defect chalcopyrite cadmium indium telluride, species: Te / r2SCAN+rVV10 / tellurium release energy referenced to solid Te: 0.53 eV per Te atom / mass fraction released as Te in the first step: 15.0 %